First-principles data

## AsCl₆MgTl (space group P312, #149)
GGA-PBEsol results
ε(0): 15.6

## SbGa3P3As (space group R3m)
r2SCAN+SOC results
V/N: 23.1 Å^3/atom

## KS₂Sc (space group R3̄m, #166)
GGA-PBEsol results
heat of formation: -1.80 eV atom⁻¹

## Se₄Sn₂Te₂Zr (space group P3m1, #156)
r2SCAN+rVV10+SOC results
V/N: 28.0 Å^3/atom